Computed values

When H in an interstitial position in diamond cubic Si [Fd-3m] (charge -1, no free-carrier scattering, 1e20 defects/cm³) is calculated with HSE06 (partly with r²SCAN force constants) + T-matrix and Boltzmann transport (remark: the same calculation in r2SCAN missed its lab check on dopants that give free carriers; from a small supercell, whose images affect the defect strongly), the lattice thermal conductivity at 300 K with defect scattering from force-constant changes only (defect mass neglected) is 130 W/mK.
We ran PBEsol (partly with r²SCAN force constants) + T-matrix and Boltzmann transport on a Ga-for-Al substitution in α-Al2O3 (neutral, averaged over directions) (remark: the same calculation in r2SCAN missed its lab check) and found that its lattice thermal conductivity at 300 K for a defect concentration of 1 × 10¹⁷ cm⁻³ is 36.5 W/mK, its lattice thermal conductivity at 300 K for a defect concentration of 1 × 10¹⁸ cm⁻³ is 36.4 W/mK, its kL (300 K, defect conc. 1e19 cm⁻³) is 35.7 W/mK, its lattice thermal conductivity κL (300 K, 1e20 defects/cm³) is 31.2 W/mK and its phonon heat conductivity for 1 × 10²¹ defects per cubic centimeter at 300 K is 20.0 W/mK.